First-principles data

With r²SCAN, we obtain for the rubidium lithium niobium oxide Rb2LiNbO4 (space group Cmc2_1, #36) a volumetric mass density of 3.75 g/cm3, a formation energy with respect to competing phases of 8 meV atom⁻¹ and an energy of cohesion of 5.04 eV atom⁻¹. With r²SCAN, we obtain for Eu3Hf3Sb4 (space group C2/m) a volumetric mass density of 8.22 g/cm3, a formation energy with respect to competing phases of 75 meV atom⁻¹, an energy of cohesion of 4.45 eV atom⁻¹ and a N(EF) of 0.61 per eV per atom. Calculations on C3N (space group C2/m, #12) with r2SCAN+rVV10 yield a volumetric mass density of 2.54 g/cm3, a formation energy with respect to competing phases of 222 meV atom⁻¹ and an energy of cohesion of 6.77 eV atom⁻¹. With r²SCAN, we obtain for calciborite (CaB2O4) (space group Pccn) a volumetric mass density of 2.89 g/cm3, a formation energy with respect to competing phases of -11 meV atom⁻¹ and an energy of cohesion of 6.59 eV atom⁻¹. Experiment gives it a density of 2.88 g/cm³ (calciborite). With r2SCAN+rVV10, we obtain for the magnesium selenide MgSe (space group I-43m, #217) a volumetric mass density of 2.62 g/cm3, a formation energy with respect to competing phases of 175 meV atom⁻¹ and an energy of cohesion of 3.56 eV atom⁻¹. Experiment gives MgSe (phase not stated) a cohesive energy of 662 kJ/mol, or 3.43 eV per atom (heats of formation). Experiment gives MgSe (rock salt, Fm-3m) a density of 4.2 g/cm³. Calculations on the Ti-Re-Ir compound Ti2ReIr (space group P4/mmm, #123) with r²SCAN yield a volumetric mass density of 13.28 g/cm3, a formation energy with respect to competing phases of 23 meV atom⁻¹, an energy of cohesion of 6.83 eV atom⁻¹ and a N(EF) of 0.26 per eV per atom. With r²SCAN, we obtain for the Ca-Ta-Ni compound CaTa2Ni4 (space group P4/mmm, #123) a volumetric mass density of 9.00 g/cm3, a formation energy with respect to competing phases of 35 meV atom⁻¹ and a N(EF) of 0.48 per eV per atom. Calculations on Sc2VTe5 (space group C2/m) with r2SCAN+rVV10 yield a volumetric mass density of 5.64 g/cm3, a formation energy with respect to competing phases of 83 meV atom⁻¹, an energy of cohesion of 4.26 eV atom⁻¹ and a N(EF) of 0.22 per eV per atom. Calculations on the manganese zinc arsenide Mn2ZnAs2 (space group P4_2/nmc, #137) with r²SCAN yield a volumetric mass density of 5.36 g/cm3 and an energy of cohesion of 3.09 eV atom⁻¹. With r2SCAN+rVV10, we obtain for the potassium hafnium vanadium oxide KHf2V3O12 (space group R-3c, #167) a volumetric mass density of 4.12 g/cm3, a formation energy with respect to competing phases of -4 meV atom⁻¹ and an energy of cohesion of 6.51 eV atom⁻¹. With r²SCAN, we obtain for the strontium calcium silicide Sr4CaSi2 (space group Pmc2_1, #26) a volumetric mass density of 3.01 g/cm3, a formation energy with respect to competing phases of 28 meV atom⁻¹, an energy of cohesion of 3.06 eV atom⁻¹ and a N(EF) of 0.13 per eV per atom. Calculations on the W-Ga compound WGa (space group Cmce, #64) with r²SCAN yield a volumetric mass density of 12.15 g/cm3, a formation energy with respect to competing phases of 86 meV atom⁻¹, an energy of cohesion of 5.37 eV atom⁻¹ and a N(EF) of 0.28 per eV per atom.